{"formula": "Si-I", "case": "(Se_Si + v_Si) complex, charge +1, spin 1/2, about Cs symmetry, nucleus: Si with 4 Si at 2.35 to 2.36 Å, 5.92 Å from the atom with the most spin, mean of 2 alike", "xc": "HSE", "spin density integrated over the atom's Voronoi cell [electrons]": 0.016, "atomic s spin population ρs (PAW sphere) [electrons]": 0.001, "local p-channel spin population (PAW-sphere projection) [electrons]": 0.006}
{"formula": "4H-SiC", "case": "(B_C + B_C) complex, 4H polytype, charge -1, spin 1/2, on the quasi-cubic site of C and the quasi-cubic site of C, about Cs symmetry, nucleus: Si with 2 C at 1.87 to 1.88 Å and 2 B at 1.96 Å, 1.96 Å from the atom with the most spin", "xc": "r²SCAN on HSE06 geometries", "spin density integrated over the atom's Voronoi cell [electrons]": 0.093}
{"formula": "ferroelectric orthorhombic HfO2", "case": "v_Hf defect, charge -3, spin 1/2, about C1 symmetry, nucleus: Hf with 7 O at 2.03 to 2.26 Å, 3.2 Å from the atom with the most spin", "xc": "r²SCAN on HSE06 geometries", "remark": "this charge is never the stable one; the electron may be partly the host's own", "spin density integrated over the atom's Voronoi cell [electrons]": -0.003}